{"compound": "(100)-oriented NaAg2SbS4 surface", "space_group": "#121", "system": "thickness t = 12.1 Å", "method": "DFT-LDA", "calculated band gap [eV]": 0.98}
{"compound": "(11-20)-oriented Si3C surface", "space_group": "#160", "system": "thickness t = 13.2 Å", "method": "r²SCAN", "work function [eV]": 4.80}
{"compound": "antimony oxysulfide (Sb2OS2)", "system": "isolated sheet", "method": "r²SCAN", "formation energy [eV per atom]": -0.66}
{"compound": "CdMgSSe", "space_group": "#25", "system": "As_{S}, 1 out of 8", "method": "GGA-PBEsol", "net spin moment of the cell [μB]": 1, "largest spin moment on one atom [μB]": 0.299}
{"compound": "dhcp Al", "space_group": "P63/mmc", "system": "(0001) surface, 16.2 Å film", "experimental value": "Al (phase not stated): work function = 4.28 eV (polycrystal or average over low-index faces)", "method": "rSCAN", "work function [eV]": 4.18}
{"compound": "(100)-oriented Pd2GeSi surface", "space_group": "#31", "system": "thickness t = 3.5 Å", "method": "GGA-PBEsol", "work function [eV]": 4.71}
{"compound": "(100)-oriented intermetallic NbMo surface", "space_group": "#10", "system": "thickness t = 6.5 Å", "method": "GGA-PBE", "density of states within about 0.2 eV of the Fermi level [states/eV per atom]": 1.162}
{"compound": "(110)-oriented intermetallic Mn2CoNi surface", "space_group": "#123", "system": "thickness t = 6.1 Å", "method": "GGA-PBEsol", "density of states within about 0.2 eV of the Fermi level [states/eV per atom]": 1.108, "spin polarisation near the Fermi level [%]": 21.53, "largest spin moment on one atom [μB]": 3.283}
{"compound": "Ca3Ag3As2P", "space_group": "#189", "method": "DFT-LDA", "formation energy [eV per atom]": -0.86}
{"compound": "SnGe3 (tin germanide)", "space_group": "#160", "system": "In_{Sn}, with 14.3% indium", "method": "GGA-PBEsol", "density of states within about 0.4 eV of the Fermi level [states/eV per atom]": 0.149}
{"compound": "O3-type sodium cobalt oxide", "system": "v_{Co} (q = 0), cell size N_atoms = 28", "method": "LDA+U", "calculated widest gap near the Fermi level [eV]": 0.725, "calculated gap between filled and empty levels [eV]": 0.248}
{"compound": "Ti3Nb3Al2C4 (titanium niobium aluminum carbide)", "space_group": "#164", "method": "PBE+rVV10L", "density of states within about 0.4 eV of the Fermi level [states/eV per atom]": 0.320}